First-principles data

Within BLYP, a sheet of InAlSe3 (remark: doubtful) is found to have a CBM depth below vacuum of 4.9 eV.
Within PET-OMat-S (machine-learned potential), MgCd2Ga (space group Cmcm) (remark: doubtful: the cell and its end members may not have kept one structure) is found to have a mixing enthalpy with respect to Cmcm Mg3Ga and Cmcm Cd3Ga of -38.55 meV/atom.
Cd on the Mg site (CdMg) in Mg2Rh5ZnB2 (space group P4/mbm) (substitution level 1/8) was studied in PBEsol, where its substitution energy E_sub equals 1.0 eV.
A neutral Co monovacancy (VCo) in CrCo4 (space group C2/m) (30-atom simulation cell, Co-rich chemical potentials) was studied in MACE-MPA-0 (machine-learned potential), where its defect formation enthalpy ΔHf equals 1.9 eV.
the Ba2CN2I2 (010) surface (space group C2/m) (film 11.9 angstroms in thickness) was studied in HISS (remark: doubtful: the cells may differ in a second way, such as a distortion that only some of them made, so their differences needn't come from the stated change), where its valence band maximum below the vacuum level equals 6.0 eV.
S on the N site (SN) (site 5 of 7) in InGa2Al4N7 (space group R3m) (substitution level 1/21) was studied in r2SCAN+D3(BJ)-ATM, where its substitution energy E_sub equals 2.5 eV.
A neutral Zn monovacancy (VZn) in Sc2Zn3Al (space group P6_3/mmc) (36-atom cell, μi = μi(pure element)) was studied in MACE-MPA-0 (machine-learned potential), where its defect formation enthalpy ΔHf equals 1.5 eV.
Within r2SCAN, FrAuCl3 (space group I4/mmm) is found to have a lattice parameter a of 7.576 Å and a unit-cell parameter c of 11.05 Å.
Within HSE06, the AlBAs2 (11-20) surface (space group R3m) (film 3.7 angstroms in thickness) is found to have a valence band maximum below the vacuum level of 5.9 eV.
Within SG4, a neutral Sn antisite on the Zr site (SnZr) in HfZrSnN (space group P-6m2) (calculated in a cell of 32 atoms) is found to have an average DOS within approximately ±0.4 eV of the Fermi level of 0.441 states/eV per atom.
A neutral Cd monovacancy (VCd) (site 4 of 5) in ordered Cd0.625Zn0.375Se (space group Cm) (32-atom cell, μi = μi(pure element)) was studied in r2SCAN, where its defect formation enthalpy ΔHf equals 3.6 eV.
Within BEEF-vdW, a Ta substitutional (TaRu) in hcp Ru (space group P6_3/mmc) (substitution level 1/36) is found to have an average DOS within approximately ±0.4 eV of the Fermi level of 0.848 states/eV per atom.
the AgInS2 (100) surface (space group Pmn2_1) (film 4.1 angstroms in thickness) was studied in PBEsol+D3(BJ), where its CBM depth below vacuum equals 3.8 eV.
the La6In2Al (10-10) surface (space group P-62m) (film 21.9 angstroms in thickness) was studied in r2SCAN, where its average DOS within approximately ±0.2 eV of the Fermi level equals 1.355 states/eV per atom.
Sc4ZnPt7 (space group C2) (far pair) was studied in OFR2, where its average DOS within approximately ±0.4 eV of the Fermi level equals 0.336 states/eV per atom.
Within r2SCAN, Cd on the Al site (CdAl) (site 7 of 8) in ordered AlP0.875As0.125 (space group Pm) (substitution level 1/32) is found to have a lattice parameter a of 6.758 Å, a unit cell dimension b of 3.893 Å, a unit-cell parameter c of 12.94 Å, a mean dopant–neighbour distance over the 4 closest atoms of 2.532 Å and a volumetric strain based on volume per atom of 0.633 %.